Simulation summary

polar o-HfO2 with 6.25% of the cations replaced by Ce, film orientation (001), biaxial strain -2%, one Hf30Ce2O64 SQS, switching path: uniform, via Pbcm, oxygen through the cation planes by r2SCAN (remark: the same calculation in r2SCAN+rVV10 missed its lab check; real films switch at far lower fields) → intrinsic Ec from the steepest slope of the path (forward) 20.6 MV/cm, backward intrinsic coercive field (maximum-slope estimate from the switching path) 20.5 MV/cm
polar orthorhombic (Pca21) ZrO2 with Gd on 6.25% of the cation sites, Ce on 3.12% of the cation sites and compensating vacancies on 1.56% of the O sites, stress-free, one quasi-random Zr29Gd2CeO63 cell, uniform polarization reversal through the tetragonal structure by LDA (remark: the same calculation in r2SCAN+rVV10 missed its lab check; real films switch at far lower fields) → intrinsic Ec from the steepest slope of the path (forward) 8.1 MV/cm, backward intrinsic coercive field (maximum-slope estimate from the switching path) 7.8 MV/cm
w-GaN:B with B at 4.17% of cation sites, uniform switching path through layered-hexagonal, (0001) film, ε_biax = +2%, one quasirandom Ga46B2N48 cell by r2SCAN (remark: the same calculation in r2SCAN+rVV10 missed its lab check; real films switch at far lower fields) → intrinsic Ec from the steepest slope of the path (forward) 37.6 MV/cm, backward intrinsic coercive field (maximum-slope estimate from the switching path) 37.8 MV/cm
polar orthorhombic ZrO2 (space group 29) with cation-site Co at 3.12% and compensating O vacancies on 1.56% of the O sublattice, stress-free, single Zr31CoO63 special quasirandom structure, collective polarization reversal through the nonpolar tetragonal intermediate by r2SCAN (remark: the same calculation in r2SCAN+rVV10 missed its lab check; real films switch at far lower fields) → intrinsic Ec from the steepest slope of the path (forward) 8.4 MV/cm, backward intrinsic coercive field (maximum-slope estimate from the switching path) 6.6 MV/cm
polar orthorhombic Hf0.5Zr0.5O2 (space group 29) with cation-site Fe at 18.8% and compensating O vacancies on 4.69% of the O sublattice, zero stress, single Hf13Zr13Fe6O61 SQS, homogeneous polarization switching via Pbcm, O ions crossing the cation planes by r2SCAN+rVV10 (remark: this method missed its lab check; an electronic state is unsure; real films switch at far lower fields) → intrinsic Ec from the steepest slope of the path (forward) 13.4 MV/cm, backward intrinsic coercive field (maximum-slope estimate from the switching path) 12.1 MV/cm
polar o-Hf0.5Zr0.5O2 with 6.25% of the cations replaced by Ce, biaxially strained (-3%) (001) film, single Hf15Zr15Ce2O64 SQS, coherent polarization reversal by exchange of the polar and nonpolar spacer layers by r2SCAN+rVV10 (remark: this method missed its lab check; real films switch at far lower fields) → intrinsic Ec from the steepest slope of the path (forward) 13.6 MV/cm, backward intrinsic coercive field (maximum-slope estimate from the switching path) 13.5 MV/cm
polar orthorhombic (Pca21) ZrO2 with Ge on 6.25% of the cation sites, (111) film at -2% biaxial strain, one quasi-random Zr30Ge2O64 cell, uniform polarization reversal through the tetragonal structure by PBEsol (remark: the same calculation in r2SCAN+rVV10 missed its lab check; real films switch at far lower fields) → intrinsic Ec from the steepest slope of the path (forward) 9.7 MV/cm, backward intrinsic coercive field (maximum-slope estimate from the switching path) 10.6 MV/cm
wurtzite AlN co-doped with Zn (6.25% of cation sites) and W (2.08% of cation sites), cell relaxed to zero stress, single Al44Zn3WN48 SQS, all units switched together via the layered hexagonal phase by PBEsol (remark: the same calculation in r2SCAN+rVV10 missed its lab check; real films switch at far lower fields) → intrinsic Ec from the steepest slope of the path (forward) 24.1 MV/cm, backward intrinsic coercive field (maximum-slope estimate from the switching path) 24.9 MV/cm
polar orthorhombic (Pca21) ZrO2 with Ba on 3.12% of the cation sites and compensating vacancies on 1.56% of the O sites, (111) film at 0% biaxial strain, one quasi-random Zr31BaO63 cell, uniform polarization reversal with oxygen crossing the cation planes, through Pbcm by LDA (remark: the same calculation in r2SCAN+rVV10 missed its lab check; real films switch at far lower fields) → intrinsic Ec from the steepest slope of the path (forward) 17.9 MV/cm, backward intrinsic coercive field (maximum-slope estimate from the switching path) 15.9 MV/cm
polar orthorhombic (Pca21) Hf0.5Zr0.5O2 with La on 12.5% of the cation sites, Ti on 6.25% of the cation sites and compensating vacancies on 3.12% of the O sites, stress-free, one quasi-random Hf13Zr13La4Ti2O62 cell, uniform polarization reversal with oxygen crossing the cation planes, through Pbcm by r2SCAN (remark: the same calculation in r2SCAN+rVV10 missed its lab check; includes an atom's hop to another site; real films switch at far lower fields) → intrinsic Ec from the steepest slope of the path (forward) 21.7 MV/cm, backward intrinsic coercive field (maximum-slope estimate from the switching path) 37.0 MV/cm
w-AlN:Sc with Sc at 50% of cation sites, uniform switching path through layered-hexagonal, (0001) film, ε_biax = -2%, one quasirandom Al24Sc24N48 cell by r2SCAN+rVV10 (remark: this method missed its lab check; real films switch at far lower fields) → intrinsic Ec from the steepest slope of the path (forward) 18.2 MV/cm, backward intrinsic coercive field (maximum-slope estimate from the switching path) 17.7 MV/cm
polar orthorhombic (Pca21) Hf0.5Zr0.5O2 with Ti on 6.25% of the cation sites, (111) film at -3% biaxial strain, one quasi-random Hf15Zr15Ti2O64 cell, uniform polarization reversal with the polar and spacer layers swapping roles by PBEsol (remark: the same calculation in r2SCAN+rVV10 missed its lab check; real films switch at far lower fields) → intrinsic Ec from the steepest slope of the path (forward) 10.9 MV/cm, backward intrinsic coercive field (maximum-slope estimate from the switching path) 10.8 MV/cm
polar orthorhombic ZrO2 (space group 29) with cation-site Y at 6.25% and compensating O vacancies on 1.56% of the O sublattice, film orientation (001), biaxial strain -3%, one Zr30Y2O63 SQS, switching path: uniform, via Pbcm, oxygen through the cation planes by r2SCAN+rVV10 (remark: this method missed its lab check; real films switch at far lower fields) → intrinsic Ec from the steepest slope of the path (forward) 15.7 MV/cm, backward intrinsic coercive field (maximum-slope estimate from the switching path) 15.1 MV/cm
polar orthorhombic (Pca21) ZrO2 with Nb on 12.5% of the cation sites and N on 6.25% of the anion sites, stress-free, one quasi-random Zr28Nb4O60N4 cell, uniform polarization reversal with oxygen crossing the cation planes, through Pbcm by r2SCAN+rVV10 (remark: this method missed its lab check; real films switch at far lower fields) → intrinsic Ec from the steepest slope of the path (forward) 12.4 MV/cm, backward intrinsic coercive field (maximum-slope estimate from the switching path) 12.4 MV/cm
O-deficient orthorhombic Pca2_1 HfO2 with uncompensated vacancies on 3.12% of the O sites, (001) film at 0% biaxial strain, Hf32O62 cell, uniform polarization reversal through the tetragonal structure by PBEsol (remark: the same calculation in r2SCAN+rVV10 missed its lab check; real films switch at far lower fields) → intrinsic Ec from the steepest slope of the path (forward) 17.7 MV/cm, backward intrinsic coercive field (maximum-slope estimate from the switching path) 17.6 MV/cm
w-Al0.67Sc0.33N:Gd with Gd at 2.08% of cation sites, cell relaxed to zero stress, single Al31Sc16GdN48 SQS, all units switched together via the layered hexagonal phase by r2SCAN (remark: the same calculation in r2SCAN+rVV10 missed its lab check; real films switch at far lower fields) → intrinsic Ec from the steepest slope of the path (forward) 13.9 MV/cm, backward intrinsic coercive field (maximum-slope estimate from the switching path) 14.3 MV/cm